Computed values

When an O atom (bonded to 2 In and 1 Zn; 3.92 Å from the defect) at an O vacancy with one H 3.9 Å away (charge -1; as H on metal; the missing O was bonded to 2 In and 1 Zn; the metals nearest to the vacant site are Ga at 1.1 Å, Zn at 1.8 Å, Zn at 2.0 Å, In at 3.3 Å and Zn at 3.4 Å) in non-crystalline In–Ga–Zn oxide with [In]:[Ga]:[Zn] = 3:1:1 is calculated with HSE06 on r²SCAN geometries (remark: such values missed their lab check; a learned potential made the glass; it may ionize in a larger cell; metals trap two of the electrons, and in HSE06 such forms are almost never as stable as charge +1), the ¹⁷O NMR quadrupolar coupling parameter C_Q is 5.10 MHz.
When Re on Al's site in rhombohedral LaAlO3 in R-3c is calculated with r2SCAN meta-GGA, the net atomic charge of Re from Bader analysis, defect charge state +4 is 3.06 e, the net atomic charge of Re from Bader analysis, defect charge state +3 is 2.82 e, the net atomic charge of Re from Bader analysis, defect charge state +2 is 2.54 e, the net atomic charge of Re from Bader analysis, defect charge state +1 is 2.22 e, the net atomic charge of Re from Bader analysis, defect charge state 0 is 1.84 e and the net atomic charge of Re from Bader analysis, defect charge state -1 is 1.47 e.
We ran r2SCAN meta-GGA on an extra Br atom in amorphous Ta36Si14N50 (in one cell, at the highest saddle of the easiest endless path, with nearby atoms Si 2.23, Si 2.27, Ta 2.72, Ta 2.88, Ta 3.35, Ta 3.38, Ta 3.40 Å away) (remark: a learned potential made the glass) and found that its Br Bader charge is -0.79 e, its estimated partial volume per Br atom is 12.3 Å^3 and its greatest distance moved by a host atom (one of the tantalum atoms) is 1.83 angstrom.
When a Si interstitial (Si_i) in clausthalite (lead selenide) is calculated with DD-RSH-CAM + a hydrogenic model with r²SCAN's band mass (remark: a lower state may be missing; spin-orbit coupling matters here, and is left out; this method missed its lab check), the double donor level (1+/2+) above E_v is 0.54 eV, the double donor level (1+/2+) below E_c is 0.00 eV, the donor level (0/1+) above E_v is 0.54 eV and the donor ionization energy (0/1+) is 0.00 eV.
We ran r²SCAN+rVV10//rev-vdW-DF2 on the reaction Ir(C2H4)2(Cp)* → Ir(cyclo[CCHCHCHCH])(C2H4)2* + H* on Ir(100) (remark: the same calculation in rev-vdW-DF2 missed its lab check) and found that its activation energy from the adsorbed reactant is 0.51 eV and its E_TS − E(gas-phase reactant) is -1.49 eV.
We ran r2SCAN meta-GGA on Pt segregant at the Σ11 (113)[1-10] STGB in fcc Cu (solute swapped for a Cu atom 1.2 Å from the plane of the boundary, one per 0.85 nm² of boundary area) (remark: this method missed its lab check) and found that its energy change on moving the solute from a substitutional site in bulk Cu to the segregation site is 0.01 eV.
We ran HSE06 hybrid DFT on interstitial H near the interface of amorphous Al2O3 on ZnO(11-20) (1.9 Å into the amorphous Al2O3 from interface 1, bonded to 1 O at charge +1, bonded to 1 Al at charge -1) (remark: one site in one model) and found that its total spin magnetic moment (q = +1) is 0.00 μ_B, its closest-neighbor bond length of the H atom, to O, charge state +1 is 0.989 angstrom and its IAO charge on the hydrogen atom (q = +1) is 0.39 e.
We ran ωB97M-V//ωB97X-D3(BJ) on the gas-phase dissociation V(O)Et3⁺ (rearranged) → VEt3 + O⁺ (remark: not checked against measurements) and found that its dissociation energy D_0 is 13.78 eV.
When F on O's site in hexagonal La2O3 in P-3m1 (on the O site with 6 La neighbours at a mean 2.73 Å, net spin 0 μB at charge +1 and 1 μB at charge 0) is calculated with HISS (remark: the host also self-traps holes; such values missed their lab check), the vertical photoluminescence energy for hole capture at charge 0 is 4.59 eV.
When the reaction SiH3CH3* → CH3* + SiH3* on Co/Si-terminated CoSi(100) precovered with 2.6 acac per nm² (1.56 nm² cell, acac: acetylacetonate) is calculated with optB88-vdW//rev-vdW-DF2 (remark: the same calculation in rev-vdW-DF2 missed its lab check on clean surfaces' barriers; no saddle, and the path may rise further), the maximum energy along the proposed reaction path, relative to the adsorbed reactant is 1.30 eV, the maximum energy along the proposed path relative to the separately adsorbed products is 0.50 eV and the maximum energy along the proposed reaction path, relative to the gas-phase reactant is 0.83 eV.
We ran r2SCAN meta-GGA on a single He atom inserted into amorphous Ti35Al15N50 (average over simulation cells, zero-point energy not included) (remark: not checked against measurements; leaves out a cell with no converged saddle; for H in metallic glasses such barriers are mostly above the measured ones; a learned potential made the glass) and found that its Q_perm per atom, from He gas is 2.76 eV.
When Nb on Zr's site next to a vacancy of O in monoclinic ZrO2 in P21/c (charge +2, spin 1/2, on the O site with 3 Zr at a mean 2.09 Å, about C1 symmetry, nucleus: Zr with 7 O at 2.05 to 2.28 Å, 3.4 Å from the atom with the most spin) is calculated with PBEsol on HSE06 geometries (remark: hardly checked against measurements for such a metal; the isotropic part lacks core polarization), the ⁹¹Zr dipolar hyperfine term T (A∥ = a_iso + 2T) is -0.96 MHz.
When the reaction P(SiH3)3(g) + Cl* → P(SiH3)2* + SiH3Cl(g) (exchange with a surface group; the two bonds swap partners) at a surface Si atom on Cl-terminated Si(001)-(2×1) (A_cell = 2.36 nm²) is calculated with r²SCAN+rVV10 (remark: not checked against measurements), the activation energy E_a measured from the adsorbed state is 1.36 eV, the E_TS relative to the separated reactants is 1.04 eV and the reverse activation barrier E_a,r with respect to the adsorbed products is 0.75 eV.
We ran r²SCAN+rVV10 on (La, W)-codoped t-ZrO2 (P42/nmc) with dopants on 12.5% and 6.25% of cation sites, respectively (0 GPa, Zr26La4W2O64 quasirandom supercell, single configuration) (remark: the tetragonal cell is distorted, and is tetragonal only on average; the cell is held, and may deform if free) and found that its average Born effective charge of La is 4.29 e, its average Born effective charge of Zr is 5.46 e, its average Born effective charge of W is 6.85 e and its average Born effective charge of O is -2.70 e.
We ran r²SCAN+rVV10 on Pr-doped polar orthorhombic Hf0.5Zr0.5O2 (Pca2₁) with Pr on 6.25% of cation sites and charge-compensating vacancies on 1.56% of O sites (zero stress, single Hf15Zr15Pr2O63 SQS, single domain, axis 1 ∥ long axis, axis 3 ∥ P (fluorite reference)) (remark: not checked against measurements) and found that its piezoelectric modulus d33 is -2.8 pm/V, its piezoelectric modulus d31 is -2.2 pm/V, its piezoelectric modulus d32 is -3.0 pm/V, its piezoelectric modulus d15 is -3.2 pm/V, its piezoelectric modulus d24 is 7.4 pm/V and its effective thin-film piezoelectric constant d33,f, clamped in plane, along c is -4.53 pm/V.
We ran ωB97M-V/SMD//B3LYP-D4 on Si–C bond cleavage by aqueous OH⁻ in the low-k organosilicate cluster model Si(OH)3-CH3 (associative path, 1 extra explicit water, 1 M etchant) (remark: this method missed its lab check; with so few waters the separated reactants lie too high, so the etchant seems too reactive) and found that its G_rel of the reactant complex (RC) at 25 °C, with the infinitely separated reactants set to zero is -14.9 kJ mol⁻¹, its first transition-state free energy with respect to infinitely separated reactants (silicon–oxygen bond formation and hydrogen transfer, 25 °C) is 32.5 kJ mol⁻¹, its ΔG(separated reactants → intermediate adduct) at 25 °C is 10.1 kJ mol⁻¹, its ΔG‡ of TS2 for Si–C cleavage with 2 H transfers at 25 °C, measured from the separated reactants is 94.5 kJ mol⁻¹ and its product-complex free energy at 25 °C, referenced to the free reactants is -114.4 kJ mol⁻¹.